Simulation summary

When a Zr atom (bonded to 4 Cl, and to 2 O of the surface) of intact adsorbed ZrCl4 on hydroxylated monoclinic HfO2(-111), with 2.3 terminal OH and 2.3 bridging OH per nm² (coverage 0.76 per nm²) is calculated with r2SCAN+rVV10 (remark: at best metastable, as a reacted form is lower; a bond of the surface opens), the d_min(Zr–Cl) is 2.37 angstrom, the length of the longest zirconium–chlorine bond is 2.68 angstrom, the minimum Zr–O bond distance to the substrate is 1.98 angstrom, the max. Zr-O bond length (adsorbate-substrate) is 2.23 angstrom and the Δz above the uppermost heavy atom of the adsorbate-free surface is 0.5 angstrom.